A surface Ru atom (bonded to H and 9 Ru; level with the adsorbate-free surface's top heavy atom; one of 2 alike) beside the adsorbed product of the step Ru(EtCp)2 → C14H17Ru* + H* (Ru(EtCp)2 dissociates at a C-H bond of an ethyl's CH3) on bare (0001)-oriented ruthenium surface (θ = 0.99 nm⁻²) was studied in PBEsol ΔSCF on r2SCAN+rVV10 geometries (remark: its lab check passed, but had no case like this; the product may have lower forms), where its core-level Ru 3d5/2 binding energy (from the Fermi level, calibrated to one measured line) equals 279.67 eV and its core-level Ru 3d5/2 binding-energy shift (relative to the substrate's own line) equals -0.33 eV.